DFT results

MoCr3W2 in Amm2 / RPA@r2SCAN / mixing energy relative to WCr2 and WMo2 in the I4/mmm structure 15.66 meV atom⁻¹